With DFT-r2SCAN, we obtain for the Ti-F pair (Ti on Ru's site and F off-centre on a vacant Ru site) in Ru [P63/mmc] (96-site supercell, 1.95 Å apart, on lattice sites 2.71 Å apart, sharing 4 host neighbours, F beside 4 Ru) a change in total relaxation volume on association of the two defects of -0.5 Å3, a maximum host-atom displacement of 0.11 angstrom, a q_Bader(Ti) of 1.49 e, a shortest titanium-ruthenium distance of 2.62 angstrom, a displacement of Ti from the ideal lattice site of 0.06 angstrom and a q_Bader(F) of -0.73 e.